DFT results

[r²SCAN+rVV10] cubic erbium antimonide (100)/cubic rubidium hydride (100) interface (remark: this method failed a lab check: work of separation): work of separation = 0.516 J/m^2
[r²SCAN+rVV10] 1T-PtTe2 (0001)/cubic scandium fluoride (110) interface: shortest nearest-neighbour distance across the interface = 3.10 Å, interface dipole potential step ΔV = -0.485 eV
[r²SCAN+rVV10] monolayer BiOCl on IrO2(110) (remark: the sheet didn't stay whole): unrelaxed work of separation W_sep = 0.838 J/m^2, sheet-to-surface distance = 1.72 Å, work function Φ of the contact = 5.98 eV, sheet-induced vacuum level shift = -1.04 eV
[r²SCAN+rVV10 with HSE06 band edges] P2/c Lu2WO6(001) on I-42d CuGaS2(110): band offset VBM(Lu2WO6) − VBM(CuGaS2) = -2.65 eV, band offset CBM(Lu2WO6) − CBM(CuGaS2) = -0.0926 eV
[HSE06 + SOC] GaAs/AlAs0.3125P0.6875 on GaAs(001): band offset CBM(AlAs0.3125P0.6875) − CBM(GaAs) = -0.221 eV, band offset VBM(GaAs) − VBM(AlAs0.3125P0.6875) = 0.798 eV, calculated E_g(GaAs) = 1.30 eV, calculated E_g(AlAs0.3125P0.6875) = 1.88 eV
[HSE06 + SOC] interface of gallium antimonide with In0.4375Al0.125Ga0.4375As0.75Sb0.25, strained to GaSb (001): band offset CBM(In0.4375Al0.125Ga0.4375As0.75Sb0.25) − CBM(GaSb) = -0.605 eV, band offset VBM(GaSb) − VBM(In0.4375Al0.125Ga0.4375As0.75Sb0.25) = 0.336 eV, calculated E_g(GaSb) = 0.589 eV, calculated E_g(In0.4375Al0.125Ga0.4375As0.75Sb0.25) = 0.321 eV
[r²SCAN+rVV10] β-BaO2H2 (001)/cubic xenon (111) interface: work of separation = 0.175 J/m^2, shortest nearest-neighbour distance across the interface = 3.43 Å, interface dipole potential step ΔV = 0.0192 eV
[r²SCAN+rVV10 with HSE06 band edges] PtSTe on ZrSeS (remark: unreliable, as it has next to no gap; this method failed a lab check: barrier for holes): band offset VBM(ZrSeS) − VBM(PtSTe) = -1.07 eV
[DFT-r2SCAN] Zr3AlN (Cmcm): −ΔE for reaction with Mg(s) = 0.00 eV per Mg atom, first-step mass gain due to Mg uptake = 0.0 %
[r²SCAN+rVV10] molybdenum disulfide/tungsten diselenide van der Waals heterostructure: binding energy per unit area = 17.7 meV/Å^2, separation between the two sheets = 3.48 Å, potential step due to the interface dipole = 0.0521 eV
[r²SCAN+rVV10 with HSE06 band edges] half-Heusler ZrCoBi (100)/cubic silicon (100) heterointerface, lattice match 2: band offset VBM(ZrCoBi) − VBM(Si) = -0.164 eV, band offset CBM(ZrCoBi) − CBM(Si) = 0.0154 eV
[HSE06 with spin-orbit coupling where it matters, over all directions] hexagonal InGaO3 (P63/mmc): conduction-band effective mass = 0.24 mₑ